* MgZnHf4O10 in Amm2: MACE-MPA-0 (machine-learned potential) bulk modulus 134 GPa